Calculated properties

Q: What does r2SCAN+rVV10 give for a surface Ta atom (bonded to 10 Ta, and to N of the adsorbate; 0.2 Å above the adsorbate-free surface's top heavy atom; one of 2 alike) beside intact adsorbed HfCp(NMe2)3 on pristine Ta(110) (coverage 0.81 per nm²) (remark: partly dissociated, with a bond stretched by over 18%)?
A: The length of the shortest tantalum–tantalum bond is 2.84 Å, the longest Ta–Ta bond length is 3.37 Å and the d(Ta–N_ads) is 2.36 Å.